Simulation summary

Q: What does HSE06 on r²SCAN geometries give for O on N's site at the I2 stacking fault on (0001) in GaN (space group P63mc) (charge +1) (remark: not checked against measurements)?
A: The dopant segregation energy at the site closest to the fault plane, taken from the side of the polar fault with the lower dopant energy, negative values meaning segregation is favored is 0.079 eV and the dopant segregation energy at the most favorable site near the fault, taken from the side of the polar fault with the lower dopant energy, negative values meaning segregation is favored is -0.004 eV.

Q: What does binary-encounter-Bethe (BEB) theory on Hartree-Fock orbitals with an ωB97M-V threshold give for gaseous AlHI (name: hydridoiodoaluminium) (remark: not checked against measurements)?
A: The electron-impact total ionization cross section (TICS) at 8 eV is 0.0287 Å², the electron-impact total ionization cross section (TICS) at 10 eV is 0.444 Å², the electron-impact total ionization cross section (TICS) at 12 eV is 1.46 Å², the electron-impact total ionization cross section (TICS) at 15 eV is 3.36 Å², the electron-impact total ionization cross section (TICS) at 20 eV is 5.89 Å² and the electron-impact total ionization cross section (TICS) at 30 eV is 8.41 Å².

Q: What does DFT (PBEsol) give for RP-phase Sr3Ti2O7 co-doped with 2 La at the Sr site and 2 Sc at the Ti site per 2 f.u. (lowest arrangement found, stress-free, space group P-1, the ideal Ruddlesden-Popper cell's axes a ≤ b) (remark: the same calculation in PBEsol on the r2SCAN+rVV10 structure missed its lab check)?
A: The optical relative permittivity parallel to a is 4.96, the clamped-ion permittivity along the b axis is 5.02 and the high-frequency dielectric constant along c is 4.95.

Task: estimate the LC-ωPBE-D3(BJ)/SMD//B3LYP-D4 result for the aqueous cleavage of the Si-C bond of Si(OH)3-C2H5 (a cluster model of a low-k film, as made or after a plasma) by water (3 further explicit waters, in pure water, dissociative path) (remark: this method missed its lab check).
Answer: Δ‡G at 25 °C (greatest increase from the reactants or any preceding local minimum) 205.3 kJ/mol and log10 k (Eyring, per bond, k in s⁻¹, 25 °C, pure water) -23.2

Task: estimate the r²SCAN+rVV10 result for anatase-type TiO2 containing 1 interstitial H and 1 Ti-site La for every 16 formula units (minimum-energy configuration among those sampled, fully optimized, Pm symmetry, axes as in undistorted anatase, ordered a ≤ b) (remark: not checked against measurements).
Answer: cell length a 3.777 Å, lattice parameter b 3.787 Å, c lattice parameter 10.007 Å, volume per f.u. 35.79 Å3 and largest deviation of α, β or γ from 90° 0.4 degrees

Task: estimate the DFT (PBEsol) result for wurtzite AlN with Mg on 16.7% of the cation sites and Zr on 16.7% of the cation sites ((0001) film at +1% biaxial strain, one quasi-random Al32Mg8Zr8N48 cell) (remark: not checked against measurements).
Answer: a-axis lattice parameter 3.283 Å and c-axis lattice constant 4.973 Å

Q: What does rev-vdW-DF2 give for the surface reaction cyclo[CH2CH2CH2CH2CHCH]* → cyclo[CH2CH2CH2CHCHCH]* + H* over the Si-terminated (110) plane of Mo3Si (remark: this method missed its lab check)?
A: The intrinsic activation energy of the surface step, from the adsorbed reactant is 0.45 eV and the apparent activation energy relative to the gas-phase reactant is -0.18 eV.

Q: What does TASK on r²SCAN geometries give for β-Ga2O3 (C2/m) with substitutional La_Ga at a concentration of 1.6×10²¹ cm⁻³ (4.17% of Ga sites) (r2SCAN cell dimensions of the dopant-free crystal, periodic neutral dopants on 6-coordinate sites with O ligands, local point group m, spin-orbit effects excluded) (remark: not checked against measurements)?
A: The ratio of free-carrier concentration in the host bands to dopant concentration is 0.00.

Task: estimate the B3LYP-D4/C-PCM result for the fourth transition state in the aqueous cleavage of the Si-N bond of SiH(NH2)2-NHSiH3 (a cluster model of hydrogen-rich nitride or polysilazane) by HF2⁻ (3 further explicit waters, etchant at 1 mol/L, associative path; at this point: Si-N breaks).
Answer: interatomic distance r(Si-N) for the bond to the departing group 2.584 Å and magnitude of the imaginary frequency ν‡ 108 cm-1

Task: estimate the r²SCAN+rVV10 result for Ta in place of Ti at the head-to-tail 90° domain wall on (101) in tetragonal PbTiO3 (charge +1, defect at (0.5, 0.5, 0.5) of the non-polar parent's cell, one defect per 89 Å² of wall) (remark: not checked against measurements; a lower bound).
Answer: intrinsic domain-wall motion barrier (no defect) for the same wall area 0.043 eV

Q: What does DD-PBE0 on r²SCAN+rVV10 geometries give for Sn-doped rutile TiO2 (6 Sn replacing Ti in 8 formula units) (SQS, no configurational averaging, zero stress, space group: Cm) (remark: not checked against measurements)?
A: The theoretical band gap is 3.95 eV.

Task: estimate the RPBE ΔSCF on r²SCAN+rVV10 geometries result for a surface Ru atom (bonded to 9 Ru, and to O of the adsorbate; 1.2 Å below the adsorbate-free surface's top heavy atom) beside the adsorbed product of the step H2O → OH* + H* (H2O dissociates at a bond to H) on Ru(0001)-(2×2) with 0.25 ML of O in hcp sites (coverage = 0.99/nm2) (remark: the product may have lower forms).
Answer: EB(Ru 3d5/2) (EF = 0, calibrated to one experimental line) 279.79 eV and Ru 3d5/2 core-level shift with respect to the substrate line -0.21 eV